{"formula": "reactant-side complex (gas-phase ligand exchange, HfHCl3 + BH3 → HfH2Cl2 + BH2Cl)", "case": "S = 0", "xc": "ωB97X-D3(BJ)", "B-Cl distance (bond that the reaction forms) [Å]": 3.77, "B-Cl Mayer bond order (bond that the reaction forms)": 0.00}
{"formula": "amorphous In-Ga-Zn-O (In:Ga:Zn = 5:1:3)", "case": "O atom (bonded to 1 Ga and 3 Zn; 3.16 Å from the defect) at an O vacancy holding one H (charge -1; as H on metal; the missing O was bonded to 2 In and 2 Zn; nearest metals Zn at 1.7 Å, Zn at 2.0 Å, In at 2.3 Å, In at 2.4 Å and Ga at 3.5 Å)", "xc": "LAK on r2SCAN geometries", "remark": "such values missed their lab check; a learned potential made the glass; it may ionize in a larger cell; metals trap two of the electrons, and in HSE06 such forms are almost never as stable as charge +1", "quadrupole coupling C_Q of ¹⁷O [MHz]": 3.27}
{"formula": "pristine NiSi(010) in the Pnma setting with b as the smallest lattice parameter", "case": "surface Ni atom (bonded to 4 Si, and to I and Ti of the adsorbate; 0.2 Å above the adsorbate-free surface's top heavy atom) beside intact adsorbed TiI4, θ = 0.89 nm⁻²", "xc": "RPBE ΔSCF on r2SCAN+rVV10 geometries", "remark": "its lab check passed, but had no case like this; the thin slab distorts; the surface is metastable, as it has a lower form; partly dissociated, with a bond stretched by over 18%; its calibration, in a metal, may not carry over; at best metastable, as a reacted form is lower", "core-level Ni 2p3/2 binding energy (from the Fermi level, calibrated to one measured line) [eV]": 853.07}
{"formula": "a-InZnO (In:Zn = 5:1)", "case": "O atom (neighbours In at 2.01 Å (which has 5 O), In at 2.02 Å (6 O), In at 2.08 Å (6 O); 2.73 Å from the defect) at interstitial H (charge -1; as H on metal; nearest metals In at 1.9 Å, In at 1.9 Å, In at 3.1 Å, In at 3.3 Å and Zn at 3.4 Å)", "xc": "HSE06 ΔSCF on r2SCAN geometries", "remark": "not checked against measurements; a learned potential made the glass; usually not the lowest form at this charge; without the cell's charged background, about 0.2 eV higher per unit of positive charge", "core-level O 1s binding-energy shift (relative to its element's mean in the defect-free film) [eV]": -0.66}
{"formula": "transition state of fluorine in-diffusion at the Al–Ru-terminated RuAl(110) surface", "case": "end states: most stable surface site and most stable subsurface site down to 2.15 Å, moving atom: the most weakly adsorbed of 4 F per cell (5.3 nm⁻²), others remain adsorbed", "xc": "rev-vdW-DF2", "largest displacement of a host atom (in the cell, from all its F atoms together) [Å]": 0.68, "strain energy of the host lattice (in the cell, from all its F atoms together) [eV]": 3.05}
{"formula": "ordered Ga0.25Al0.75P", "sg": "P-43m", "case": "N(i), ordered alloy, chemical potentials referenced to the elemental phases", "xc": "HSE06 hybrid DFT", "remark": "a lower state may be missing; not checked against measurements", "formation energy with Fermi level in mid gap [eV]": 1.88, "most stable charge with Fermi level in mid gap [e]": 0.00, "formation energy with Fermi level at valence band top (charge +2) [eV]": 1.42, "formation energy with Fermi level at valence band top (charge +1) [eV]": 1.51, "formation energy with Fermi level at valence band top (charge 0) [eV]": 1.88, "formation energy with Fermi level at valence band top (charge -1) [eV]": 3.37}
{"formula": "hafnium oxide (HfO2)", "sg": "Pca2_1", "case": "Sc(Hf)-Ta(Hf), charge -1, spin 1/2, about C1 symmetry, nucleus: Hf with 7 O at 2.03 to 2.26 Å, 3.41 Å from the atom with the most spin", "xc": "PBEsol on HSE06 geometries", "remark": "the electron may be partly the host's own", "net spin on the atom (in its Voronoi cell) [electrons]": 0.013}
{"formula": "(010)-oriented monoclinic ZrO2 between two (001)-oriented TiN electrodes", "case": "O vacancy (2.0 Å into the monoclinic ZrO2(010) from the electrode's outer plane; nearest its centre are Zr at 1.9 Å, Zr at 2.0 Å and Ti at 2.1 Å) in a stack", "xc": "PBEsol on r2SCAN geometries", "remark": "atoms' shifts narrowly missed their lab check; one small model of the interface; the stack has a lower, rebuilt form; the stack's own moments are left out", "initial-state O 1s binding-energy shift caused by the defect (mean over 2 atoms 2.9 Å from the defect's centre) [eV]": 0.08, "initial-state N 1s binding-energy shift caused by the defect (one atom 2.9 Å from the defect's centre) [eV]": 0.00, "initial-state O 1s binding-energy shift caused by the defect (one atom 3.0 Å from the defect's centre) [eV]": 0.10, "initial-state N 1s binding-energy shift caused by the defect (mean over 2 atoms 3.0 Å from the defect's centre) [eV]": 0.06, "initial-state O 1s binding-energy shift caused by the defect (one atom 3.2 Å from the defect's centre) [eV]": 0.05, "initial-state Ti 2p binding-energy shift caused by the defect (one atom 3.5 Å from the defect's centre) [eV]": 0.02}
{"formula": "amorphous In-Ga-Zn-O (In:Ga:Zn = 5:1:6)", "case": "O atom (bonded to 1 In, 1 Ga and 1 Zn; to 1 In, 1 Ga and 2 Zn without the defect; 3.40 Å from the defect) at interstitial H (charge -1; as a hydroxyl; nearest metals Zn at 2.2 Å, Zn at 2.4 Å, In at 2.5 Å, Zn at 2.7 Å and In at 2.7 Å)", "xc": "LAK on r2SCAN geometries", "remark": "such values missed their lab check; a learned potential made the glass; it may ionize in a larger cell; metals trap two of the electrons, and in HSE06 such forms are almost never as stable as charge +1", "quadrupole coupling C_Q of ¹⁷O [MHz]": 4.92}
{"formula": "SiH2I2* ⟶ SiH2I* + I* on a 15.8 nm⁻² Si-precovered, Si-terminated PtSi(011) surface (b < a < c)", "case": "cell cross-section 1.58 nm^2", "xc": "harmonic transition-state theory on RPBE//rev-vdW-DF2", "remark": "the search may have missed a lower arrangement of the layer", "log10 of the reaction probability per collision from the gas (300 °C)": -10.3}
{"formula": "amorphous In-Ga-Zn-O (In:Ga:Zn = 3:2:1)", "case": "O atom (bonded to 2 In, 1 Ga and 1 Zn; 3.63 Å from the defect) at interstitial H (charge -1; as a hydroxyl; nearest metals In at 2.6 Å, In at 2.6 Å, Ga at 2.7 Å, In at 2.7 Å and Ga at 3.0 Å)", "xc": "LAK on r2SCAN geometries", "remark": "such values missed their lab check; a learned potential made the glass; it may ionize in a larger cell; metals trap two of the electrons, and in HSE06 such forms are almost never as stable as charge +1", "quadrupole coupling C_Q of ¹⁷O [MHz]": -2.43}
{"formula": "single Mo adatom at a triangular-microfacet step edge (B step) on the (0001) face of Mg", "xc": "transition-state theory on RPBE with r2SCAN+rVV10's prefactor", "remark": "the same calculation in r2SCAN+rVV10 missed its lab check on barriers; the adatom is metastable, as it's lower once it enters or rearranges the surface; functionals disagree on its spin", "rate per path of hopping along the step's foot (25 °C) [s⁻¹]": 1.1e+09, "rate per path of hopping along the step's foot (100 °C) [s⁻¹]": 4.8e+09, "rate per path of hopping along the step's foot (250 °C) [s⁻¹]": 2.5e+10, "rate per path of hopping along the step's foot (400 °C) [s⁻¹]": 6.2e+10}
{"formula": "bilayer of MoSiGeN4 (N-Ge-N-Mo-N-Si-N from the bottom) on MoSiGeN4 (N-Si-N-Mo-N-Ge-N from the bottom) in AbBcBbA BcCaCcB stacking", "case": "stacking listed bottom to top, anions in uppercase", "xc": "rev-vdW-DF2 with spin-orbit coupling", "remark": "not checked against measurements", "valence band maximum relative to the vacuum above (at Γ) [eV]": -5.251, "share of the valence band maximum on layer 1 from the bottom [%]": 67, "share of the valence band maximum on layer 2 from the bottom [%]": 33, "conduction band minimum relative to the vacuum above (at K) [eV]": -4.065, "share of the conduction band minimum on layer 1 from the bottom [%]": 0.00, "share of the conduction band minimum on layer 2 from the bottom [%]": 100}
{"formula": "amorphous In-Ga-Zn-O (In:Ga:Zn = 2:1:1)", "case": "In atom (bonded to 7 O; 3.75 Å from the defect) at an O vacancy holding one H (charge -1; as H on metal; the missing O was bonded to 3 In and 1 Zn; nearest metals Zn at 1.7 Å, In at 1.9 Å, In at 2.0 Å, In at 2.4 Å and Ga at 3.7 Å)", "xc": "r2SCAN meta-GGA", "remark": "not checked against measurements; a learned potential made the glass; it may ionize in a larger cell; metals trap two of the electrons, and in HSE06 such forms are almost never as stable as charge +1; without the cell's charged background, about 0.2 eV higher per unit of positive charge; with the core hole its sign may differ", "initial-state In 1s binding-energy shift (relative to its element's mean in the defect-free film) [eV]": -0.23, "initial-state In 1s binding-energy shift (relative to the same atom without the defect) [eV]": 0.00}
{"formula": "added Ge atom in a-Ta2O5", "case": "averaged over cells with only the lowest-energy site of each counted", "xc": "HSE06 on r2SCAN geometries", "remark": "not checked against measurements; a learned potential made the glass; a charge between them is left out, as it didn't stay on the guest", "transition level above valence band (+4/+2) [eV]": 2.93}
{"formula": "a-GaZnO (Ga:Zn = 2:1)", "case": "O atom (bonded to 2 Ga and 1 Zn at 1.86 to 2.12 Å), quenched sample no. 7, free of defects", "xc": "LAK on r2SCAN geometries", "remark": "such values missed their lab check; a learned potential made the glass", "quadrupole coupling C_Q of ¹⁷O [MHz]": 4.12}